DFT results

According to SOGGA, the (110) surface of RuRhZnSn (F-43m) (6.5 Å film) has a density of states within about 0.2 eV of the Fermi level of 0.769 states/eV per atom.